DFT results

## monoclinic InGa4AsSb4 in Cm, (010) face, 4.3 Å slab
DFT-PBEsol results
E_surf: 0.44 J m-2